## monoclinic arsenic(III) selenide [P2₁/c], +1.5% biaxial strain in the (010) plane
r2SCAN+D3(BJ) results
E(ε) − E(0): 2.676 meV per atom
direction-averaged in-plane stress σ_ip (positive for tension): 1.056 GPa

## In₃Ga₂P₄Sb [R3m], +1.6% biaxial strain in the (0001) plane, other dimensions held
r²SCAN results
E(ε) − E(0): 5.981 meV per atom
direction-averaged in-plane stress σ_ip (positive for tension): 2.290 GPa

## orthorhombic barium disilicide, -3% uniaxial strain along [010]
GGA-PBEsol results
E(ε) − E(0): 4.397 meV per atom
stress along the uniaxial loading direction (positive for tension): -1.675 GPa

## MgHg₆Te₇ [R3m], +1.6% uniaxial strain along [0001]
r²SCAN results
E(ε) − E(0): 1.402 meV per atom
stress along the uniaxial loading direction (positive for tension): 0.806 GPa

## ScInAl₂N₄ [P4̄m2], +2.4% biaxial strain in the (100) plane
PET-MAD-S 1.6 (machine-learned potential) results
E(ε) − E(0): 15.80 meV per atom
direction-averaged in-plane stress σ_ip (positive for tension): 8.197 GPa

## In₃Al₂PSb₄ [R3m], +2% biaxial strain in the (0001) plane
GAM results
E(ε) − E(0): 6.620 meV per atom
direction-averaged in-plane stress σ_ip (positive for tension): 1.618 GPa

## AlBN₂ [Pm], +0.75% biaxial strain in the (100) plane
rev-vdW-DF2 results
E(ε) − E(0): 0.921 meV per atom
direction-averaged in-plane stress σ_ip (positive for tension): 2.098 GPa

## CsMgAgS2 [Cmme], -1.5% biaxial strain in the (010) plane
PET-OMAD-S+D3(BJ) (machine-learned potential) results
E(ε) − E(0): 1.949 meV per atom
direction-averaged in-plane stress σ_ip (positive for tension): -0.872 GPa